Simulation summary

VNaH$_{4}$ (space group P$\bar{6}$) by r2SCAN => theoretical energy gap 1.9 eV